Calculated properties

crystal & symmetry & system & method & remark & magnetic moment [Bohr magnetons per atom] \\
\hline
Cu-Zr compound CuZr & Pm-3m, #221 & +0.8% uniaxial deformation along [110] & r2SCAN meta-GGA & doubtful & 0.00 \\
Co-Cu-Sn compound Co3Cu3Sn2 & Amm2, #38 & (001) plane strained biaxially by -1.5% & DFT (PBEsol) & - & 0.24 \\
chromium titanium niobium nitride CrTiNbN3 & P3m1, #156 & (0001) plane strained biaxially by -3% & WC & - & 0.36 \\
Fe2CoPt3Ni2 & Pmm2 & +4.5% shear strain between [001] and [010] & DFT (PBE) & - & 1.30 \\
Fe-W compound Fe7W & Im-3m, #229 & [110], [001] shear strain component = +1.5% & DFT-LDA & - & 1.68 \\
Rb3CrF6 & I4/mmm & - & DFT (PBEsol) & - & 0.30 \\
gaspéite (NiCO3) & - & - & optB88-vdW & - & 0.00 \\
CaCu5-type LaNi5 & - & under an applied pressure of 16 GPa & vdW-DF & doubtful: the smearing may have much effect on the result & 0.04 \\